an O vacancy near the interface of amorphous Al2O3 on β-Ga2O3(-201), 3.1 Å into the β-Ga2O3 from interface 2, at a site bonded to 3 Ga; TASK (remark: one site in one model; shallow levels aren't counted); stable charge with the Fermi level at the VBM of β-Ga2O3 2 e; stable charge with the Fermi level at the CBM of β-Ga2O3 0.00 e